{"formula": "Ti2TaCN2", "sg": "No. 44", "xc": "HSE03", "V/N [Å^3/atom]": 10.0}
{"formula": "ScTaO4", "sg": "Cmmm", "xc": "SG4", "V/N [Å^3/atom]": 11.8}
{"formula": "In4AlAs2Sb3", "sg": "No. 44", "xc": "PET-OMAD-S (machine-learned potential)", "V/N [Å^3/atom]": 30.8}
{"formula": "Hf2PdSi2", "sg": "Immm", "xc": "r2SCAN+rVV10", "V/N [Å^3/atom]": 16.3}